Calculated properties

* clean α-Al<sub>2</sub>O<sub>3</sub>(0001) slab, surface Al atom (bonded to 3 O, and to S of the adsorbate; 0.3 Å above the adsorbate-free surface's top heavy atom) beside intact adsorbed EtSH, 0.73 nm⁻² coverage: r²SCAN ΔSCF on r²SCAN+rVV10 geometries (remark: its lab check passed, but had no case like this) ΔE<sub>B</sub>(Al 2p3/2) relative to the substrate line -0.28 eV, Al 2p3/2 core-level shift excluding final-state screening, relative to the same line of the substrate -0.49 eV, final-state (screening) contribution to the Al 2p3/2 binding energy shift from the substrate line 0.21 eV
* V_O in amorphous Ga-Zn-O (Ga:Zn = 5:1 at. ratio), simulation cell of 174 atoms, sample ID 3, Fermi level at the conduction band bottom, energies vs. ½O<sub>2</sub>: DFT-r2SCAN (remark: a learned potential made the glass; not checked against measurements) formation energy E^f[X^q] of the lowest-energy site, q = 0 2.76 eV
* an O vacancy in amorphous InGaZnO4 of low density (5.24 g/cm³), 168-atom sample no. 2, Fermi level at the conduction band minimum, against ½O2: HISS (remark: a learned potential made the glass; not checked against measurements) formation energy E^f[X^q] of the lowest-energy site, q = +2 3.29 eV, formation energy E^f[X^q] of the lowest-energy site, q = 0 2.50 eV
* gas-phase reaction GeF4 + H2S → GeF3(SH) + HF: ωB97M-V//PBE0-D3(BJ) (remark: not checked against measurements) enthalpy of reaction at 298 K 0.9 kJ mol⁻¹, ΔG (298 K, 1 bar) -4 kJ mol⁻¹, ΔG (500 K, 1 bar) -7 kJ mol⁻¹, ΔG (700 K, 1 bar) -10 kJ mol⁻¹
* bare TiN(100) surface, reaction Hf(MeCp)2Me(OMe) → C14H19HfO* + H* (by C-H scission, with the H going to the surface's N; Hf(MeCp)2Me(OMe) = methoxo(methyl)bis(methylcyclopentadienyl)hafnium), surface cell area 1.16 nm²: optB88-vdW//r²SCAN+rVV10 (remark: r2SCAN+rVV10 missed its lab check on barriers) activation barrier from the adsorbed state 1.11 eV, E<sub>TS</sub> − E(separated reactants) -0.22 eV
* amorphous HfO<sub>2</sub> surface bearing 6.7 OH groups per nm², reaction InMe3 → InMe2* + Me* (InMe3 = trimethylindium), surface cell area 1.19 nm²: r²SCAN+rVV10 (remark: one patch of a glass that a learned potential made; the saddle may be that of another motion) Bader partial charge on the reacting Hf atom in the transition-state structure 2.67 e, Bader partial charge on the reacting O atom in the transition-state structure -1.31 e, Bader partial charge on the reacting In atom in the transition-state structure 1.41 e, Bader partial charge on the reacting C atom in the transition-state structure -0.51 e
* diamond cubic Si (space group Fd-3m), Fe on Si's site, charge 0, spin 2, about Cs symmetry, nucleus: Si with 4 Si at 2.33 to 2.36 Å, 3.9 Å from the atom with the most spin, mean of 2 alike: DFT-HSE06 (remark: the isotropic part lacks core polarization) isotropic ²⁹Si hyperfine parameter A<sub>iso</sub> -4.10 MHz, anisotropic ²⁹Si hyperfine constant b (A∥ = a + 2b) -0.96 MHz
* the gas-phase dissociation SnF4(PH3) → SnF4 + PH3: r²SCAN-D4//ωB97X-D3(BJ) (remark: not checked against measurements) BDE at 0 K 0.63 eV